Simulation summary

r2SCAN gives a Zn atom (neighbours O at 1.94, 2.01 and 2.05 Å; H at 1.64 Å; nearest metal In at 3.10 Å; 1.64 Å from the defect) at an O vacancy holding one H (charge -1; as H on metal; the missing O was bonded to 2 In and 2 Zn; nearest metals Ga at 1.6 Å, In at 1.6 Å, Zn at 2.1 Å, Ga at 3.2 Å and Zn at 3.4 Å) in amorphous oxide with a metal composition of In:Ga:Zn = 3:1:1 (remark: such values missed their lab check; a learned potential made the glass; it may ionize in a larger cell; metals trap two of the electrons, and in HSE06 such forms are almost never as stable as charge +1; the sign means little, as η is near 1) a ⁶⁷Zn NQCC (C_Q) of 18.7 MHz and an electric field gradient asymmetry parameter of 0.93.
PBE0-D3(BJ) gives the gas-phase reaction TiH4 → TiH3 + H a d(Ti-H) to the leaving ligand in the reactant of 1.694 Å, a Wiberg-Mayer bond order to the leaving group (total) of 0.91, a relaxed stretching force constant of the bond being broken of 179 N/m, a net Bader charge on the leaving group in the reactant of -0.48 e and a vertical electronic dissociation energy (unrelaxed fragments) of 240 kJ mol⁻¹.
harmonic transition-state theory on optB88-vdW//rev-vdW-DF2 gives decomposition of adsorbed Ir(CH2CHCH2)(CO)3 to adsorbed Ir(CO)3 and adsorbed CH2CHCH2 on the Ir(211) surface (remark: the same calculation in rev-vdW-DF2 missed its lab check on barriers; it probably has a faster way to split) a 200 °C forward rate constant, log10(k/s⁻¹) of 10.6, a 300 °C forward rate constant, log10(k/s⁻¹) of 11.0, a 400 °C forward rate constant, log10(k/s⁻¹) of 11.4, a log10 of the reverse rate constant in s⁻¹ at 300 °C, per site at unit coverages of -11.5 and a log10 of the reaction probability per incident gas molecule at 300 °C of 0.0.
r2SCAN predicts that amorphous indium gallium oxide (1:1 In:Ga) with one O replaced by N (at an O site originally bonded to Ga at 1.85 Å, Ga at 1.88 Å, Ga at 2.04 Å) (remark: a learned potential made the glass; not checked against measurements, and a related check on crystals missed; one site in one model) has a transition level ε(+/−) measured from the VBM of 1.41 eV.